First-principles data

- Au₂SrO₂ (I4₁/amd, No. 141): r2SCAN shifted to the HSE06 gap + spin-orbit coupling zero-frequency electronic refractive index 2.54, electronic contribution to the dielectric constant 6.47, n(589 nm) 2.85, long-wavelength Δn 0.049, birefringence at a wavelength of 589 nm 0.143, E_onset (direct absorption, α = 1/μm) 1.85 eV